Calculated properties

HSE06 predicts that CuPr2RbS4 in Cmcm (remark: 4f levels left out) has a computed band gap of 1.77 eV.
HSE06 gives Zn2AgRbCl6 in C2/c a computed band gap of 4.55 eV.
HSE06 gives AlRuCoHf in F-43m a computed band gap of 0.57 eV.
HSE06 gives TaCa2Na3O6 in C2/m a computed band gap of 5.95 eV.
HSE06 predicts that PdCuBiS3 in P2_12_12_1 has a computed band gap of 1.33 eV.
HSE06 gives InNa3Br6 in P-31c a computed band gap of 4.12 eV.
HSE06 predicts that MoW2TlO8 in P-3m1 has a computed band gap of 2.70 eV.
HSE06 gives BeNa4Cl6 in Cc a computed band gap of 6.53 eV.
HSE06 gives MnH10As4O16 in P-1 a computed band gap of 3.84 eV.
HSE06 predicts that AlAu5Mg in P4/mmm has a computed band gap of 0.00 eV.
HSE06 predicts that C10H6F3LiN6 in P-1 has a computed band gap of 4.57 eV.
HSE06 gives C28H46Mn in P-1 a computed band gap of 3.30 eV.
HSE06 gives RbLiSnSe3 in P21/m a computed band gap of 1.54 eV.
HSE06 gives SnCaSr2Se4 in P2/m a computed band gap of 2.33 eV.
HSE06 predicts that NaNpW2O8 in I-4 has a computed band gap of 2.44 eV.
r2SCAN+rVV10 predicts that C10H12ClCuNO4 in P-1 has a computed band gap of 1.57 eV.
HSE06 predicts that BiNiF6 in P312 has a computed band gap of 0.23 eV.
r2SCAN predicts that La2NiRhGe4 in Amm2 has a computed band gap of 0.00 eV.
r2SCAN gives Ta3URb2O12 in R-3m a computed band gap of 0.00 eV.
GW (G0W0@r2SCAN) predicts that WScN3 in R3c has a computed band gap of 2.31 eV.
HSE06 gives BaGa4O7 in P63/m a computed band gap of 4.89 eV.
HSE06 gives NiCa2Te4O10Cl2 in P-1 a computed band gap of 4.40 eV.
HSE06 gives VFeTlSe3 in P2_1/m a computed band gap of 0.78 eV.
HSE06 predicts that Mo6NiTe8 in P1 has a computed band gap of 0.00 eV.
HSE06 predicts that KN5 in Pnma has a computed band gap of 7.50 eV.
r2SCAN gives Sn3GaPd4Y2 in P-4m2 a computed band gap of 0.00 eV.
HSE06 predicts that YAm5N6 in C2/m has a computed band gap of 0.00 eV.
r2SCAN+rVV10 gives C11H14Cl2F4N2OOs in P-1 a computed band gap of 0.49 eV.
r2SCAN gives Sn4LaCa in Cmcm a computed band gap of 0.00 eV.
HSE06 predicts that Chevrel-phase Mo6BaS8 has a computed band gap of 0.34 eV.
r2SCAN predicts that RbBrF6 in R-3m has a computed band gap of 4.23 eV.
HSE06 predicts that C8H6FNO in P2_1 has a computed band gap of 4.05 eV.